gaseous MnCp(CO)(PH3)⁻ (doublet, anion of: carbonyl(cyclopentadienyl)(phosphine)manganese) was studied in ωB97X-D3(BJ), where its distance from the Mn centre to the nearest ligand C atom equals 1.750 Å, its maximum centre-to-ligand Mn–C distance equals 2.221 Å, its interatomic distance d(Mn-P) equals 2.130 Å, its C–Mn–Cp(centroid) angle equals 138 degrees, its C–Mn–P angle equals 87 degrees and its Cp–Mn–P bond angle equals 134 degrees.